Within r²SCAN+rVV10 with HSE06 band edges, the cubic Ni (100)/orthorhombic CaH2 (100) contact (remark: this method failed a lab check: a barrier's change between two metals on one substrate) is found to have an Ec − EF at the interface of 1.08 eV and an EF − Ev at the interface of 3.05 eV.